According to HSE06 on r2SCAN geometries, selenium-doped cubic BN (space group F-43m), 3.12% N-site substitution, 2.7×10²¹ cm⁻³ (periodic array of neutral dopants, at the undoped r2SCAN lattice, no spin-orbit coupling) (remark: this method missed its lab check) has a calculated change in the band gap on doping (between the host-like band edges) of -0.492 eV. According to r2SCAN, an O vacancy with added F near the interface of amorphous Hf0.5Zr0.5O2 on amorphous SiO2 (0.3 Å into the amorphous Hf0.5Zr0.5O2 from interface 1) (remark: one site in one model; a lower structure may be missing; not checked against measurements) has a binding energy (positive if bound) relative to interstitial F 4.8 Å into the amorphous SiO2 (Fermi level at the VBM of amorphous Hf0.5Zr0.5O2) of 3.48 eV and a binding energy (positive if bound) relative to interstitial F 4.8 Å into the amorphous SiO2 (Fermi level at mid-gap of amorphous Hf0.5Zr0.5O2) of 3.48 eV. According to LAK on r2SCAN geometries, an O atom (neighbours In at 2.14 Å (which has 5 O), In at 2.17 Å (6 O), In at 2.19 Å (5 O), In at 2.25 Å (5 O); 2.91 Å from the defect) at an O vacancy (charge +2; the missing O was bonded to 2 In and 2 Zn; nearest metals Zn at 2.0 Å, In at 2.2 Å, Zn at 2.3 Å, In at 2.4 Å and In at 3.6 Å) in amorphous In-Zn mixed oxide with a molar In-to-Zn ratio of 2:1 (remark: such values missed their lab check; a learned potential made the glass; includes a lasting rearrangement of the glass; the sign means little, as η is near 1) has a quadrupole coupling C_Q of ¹⁷O of 2.59 MHz and a field-gradient asymmetry η of 0.92. At the TASK level, Mg_Hf defect near the interface between amorphous HfO2 and the amorphous InGaZn4O7 beneath it (0.7 Å into the amorphous HfO2 from interface 1, at a site bonded to 5 O) (remark: one site in one model; a metastable level in HSE06; involves a charge at which the stack's own anions bond to each other; not converged with the cell's size; the same calculation in HSE06 missed its lab check) shows a transition level above valence band of amorphous InGaZn4O7 (+2/+1) of 0.54 eV. According to rev-vdW-DF2, SiH2I on Si-terminated tetragonal MoSi2(112) with 14.5 preadsorbed F atoms per nm² (1.24 nm² cell) (remark: the surface itself rearranges; the layer rearranges into a higher form than its reference, and a lower one may exist; the layer has a lower arrangement that the search missed; may include a further rebuilding of the surface) has a shortest bond from adsorbate Si to surface Si of 2.41 Å, a Si-H bond length within the adsorbate of 1.49 Å and a Si-I bond length within the adsorbate of 2.44 Å. According to HSE06//r2SCAN+rVV10, the reaction O(surface) + 2 HF(g) → 2 F(surface) + H2O(g) on initially bare rutile-phase GeO2(110) with O replaced by F (2 F per O) at an areal density of 1.9 O nm⁻² (1.07 nm² cell) (remark: not checked against measurements; sensitive to the slab's thickness) has a mean reaction energy (from zero up to this coverage) of -1.39 eV and a mean reaction energy (from 0.9 per nm² up to this coverage) of -1.41 eV. At the r2SCAN level, a free-standing 1.87 nm thick (01-11) film of Ta2N [P-3m1] (24 atomic layers, both faces Ta-terminated and cut 0.18 Å above the next N layer) shows a density of states at the Fermi level of 0.551 states/(eV atom). At the HSE06 ΔSCF on r2SCAN geometries level, an In atom (with a share of the trapped electrons; neighbours O at 2.13, 2.16, 2.23, 2.31 and 2.45 Å; nearest metal Ga at 2.72 Å; 1.86 Å from the defect) at an O vacancy (charge 0; the missing O was bonded to 2 In and 1 Ga; nearest metals Ga at 1.7 Å, In at 1.9 Å, In at 2.4 Å, In at 3.0 Å and Ga at 3.1 Å) in amorphous In-Ga mixed oxide with a molar In-to-Ga ratio of 2:1 (remark: not checked against measurements; a learned potential made the glass) shows a core-level In 3d binding-energy shift (relative to its element's mean in the defect-free film) of -0.33 eV. According to PBEsol ΔSCF on r2SCAN geometries, a silicon atom occupying an arsenic lattice site adjacent to a silicon atom occupying a boron lattice site (Si_As–Si_B) in cubic BAs [#216] (charge 0, atom: As with 3 B at 2.06 Å and 1 Si at 2.28 Å, 2.3 Å from the defect) (remark: such values missed their lab check; one k-point can split like atoms by about 0.3 eV) has a core-level As 3d binding-energy shift (relative to the perfect crystal) of 0.11 eV. According to RPBE//rev-vdW-DF2, AlH(CH3) adsorbed on Al-terminated γ-TiAl(110) precovered with 4.4 N(CH3)2 per nm² (1.37 nm² cell) (remark: the same calculation in rev-vdW-DF2 missed its lab check on clean surfaces; the layer rearranges into a higher form than its reference, and a lower one may exist) has a formation energy (against Al(s) and CH4(g)) of 0.24 eV and a change in adsorption energy from the clean surface (positive if weaker) of 0.22 eV. At the r2SCAN level, a Ga atom (with a share of the trapped electrons; neighbours O at 1.96, 2.04, 2.07 and 2.17 Å; nearest metal Ga at 2.87 Å; 1.81 Å from the defect) at an O vacancy holding one H (charge -1; as H on metal; the missing O was bonded to 1 In and 2 Ga; nearest metals In at 1.8 Å, Ga at 1.8 Å, Ga at 2.4 Å, Ga at 3.2 Å and Ga at 3.3 Å) in a-In–Ga–Zn–O with cation ratio In:Ga:Zn = 1:4:1 (remark: a learned potential made the glass; metals trap two of the electrons, and in HSE06 such forms are almost never as stable as charge +1) shows a gain of s electrons in the atom's sphere (relative to the same atom without the defect) of 0.12. At the r2SCAN+rVV10 level, tetragonal (P42/nmc) Hf0.25Zr0.75O2 with Mg on 6.25% of the cation sites and compensating vacancies on 3.12% of the O sites (stress-free, one quasi-random Zr23Hf7Mg2O62 cell) (remark: not checked against measurements) shows a mean optical permittivity of 4.87. At the HSE06 on r2SCAN geometries level, MgZnO2(Pmc21):W_Mg 12.5%, 2.6×10²¹ cm⁻³ (ordered alloy, periodic array of neutral dopants, at the undoped r2SCAN lattice, no spin-orbit coupling) (remark: not checked against measurements) shows a calculated band gap of the undoped host of 3.845 eV. At the r2SCAN-D4//ωB97X-D3(BJ) level, the Hf(CH3O)(OH)3···H2O precursor complex on the gas-phase protolysis pathway to Hf(OH)4 + CH3OH (singlet) (remark: not checked against measurements) shows an enthalpy at 298 K relative to the separated reactants of -54.2 kJ/mol. According to RPBE, a substitutional magnesium impurity at the Σ5 (210)[001] symmetric tilt grain boundary in face-centered cubic copper (one Mg atom per 0.14 nm² of boundary, pulled along its normal at 0 K with the lateral lattice held, 30-site bicrystal 3.6 Å across at its narrowest with boundaries 12 Å apart, strain counted from the clean bicrystal's length, tension positive) has a normal stress (at 0% strain) of -4.9 GPa, a normal stress (at 3% strain) of -0.4 GPa, a normal stress (at 6% strain) of 3.3 GPa, a normal stress (at 9% strain) of 6.5 GPa, a normal stress (at 12% strain) of 9.0 GPa and a normal stress (at 15% strain) of 10.4 GPa. At the r2SCAN level, an interstitial carbon atom paired with a substitutional phosphorus atom on the molybdenum site in Mo [#229] (108-site supercell, 1.76 Å apart, sharing no host neighbours, C beside 5 Mo) (remark: not checked against measurements; the interaction reaches far, so further shells and periodic images may matter) shows a binding energy (positive if they attract) of 0.909 eV.